Computed values

- RbICl2 (R-3m): r²SCAN+rVV10 calculated least direct gap 2.63 eV, calculated band gap with spin-orbit coupling 2.24 eV
- C₁₂H₁₀Cl₂Cu₂N₂ (P2₁/c): HSE06 calculated least direct gap 1.87 eV, calculated band gap with spin-orbit coupling 1.81 eV